{"compound": "Ti₂PdSi₂", "space_group": "No. 12", "system": "As_{Si} center (next to 3 Pd, 1 Si and 5 Ti), 1 in every 12 substituted", "method": "PBEsol", "substitution energy E_sub [eV]": 0.56}
{"compound": "Y₂IrNi₃As₄", "space_group": "No. 115", "system": "Si_{As} center (site 1 of 3), 1 in every 16 substituted", "method": "LDA", "N(E) within ~0.4 eV of EF [states/eV per atom]": 0.504}